Simulation summary

* TiWMo2Si8 in P4/mmm, tetragonal: r2SCAN-L density of states within about 0.4 eV of the Fermi energy 0.228 states/eV per atom
* VTi3C3N in R3m, rhombohedral: LDA theoretical band gap 0.00 eV
* HfCo2P2 in P-3m1, neutral Hf vacancy, 30-atom cell: HSE06 density of states within about 0.4 eV of the Fermi energy 0.456 states/eV per atom
* Nb2V3Rh in P63/mmc, hexagonal: BEEF-vdW density of states within about 0.4 eV of the Fermi energy 1.122 states/eV per atom
* SrMg6Al2 in P4/mmm: HSE06 density of states within about 0.4 eV of the Fermi energy 0.320 states/eV per atom
* OsRuP4 (110) in P2/m, monoclinic, 12.6 Å thick layer: r2SCAN ⟨dNN⟩ 2.261 Å, geometric slab thickness excluding atomic radii 10.78 Å, closest atom–atom distance 2.222 Å
* cubic magnesium dioxide, Br_O defect, 1 out of 32: BLYP (remark: doubtful: it includes the strain energy of another functional's geometry) energy of substitution 4.00 eV
* ScRh6As4 in P-6m2, neutral Rh vacancy (4-fold site), 33-atom cell: r2SCAN average nearest-neighbor outward relaxation at the defect site -0.109 Å, max. displacement of host atoms 0.173 Å
* IrSF, 2D form: MVS (remark: doubtful) ionization energy 6.48 eV
* AgAuCuGa2 in Fmm2, orthorhombic: r2SCAN cell volume per atom 15.9 Å^3/atom
* ZrTiSe2Te2 in P3m1, trigonal, Te_Se⁰ defect (next to 3 Zr), periodic cell with 24 atoms: LDA density of states within about 0.4 eV of the Fermi energy 0.442 states/eV per atom
* CoAlF6 in R-3, rhombohedral, Hg_Al defect, 1 out of 4: BLYP density of states within about 0.4 eV of the Fermi energy 0.462 states/eV per atom, degree of spin polarisation around EF -68.86 %, maximum local spin moment 3.187 μ_B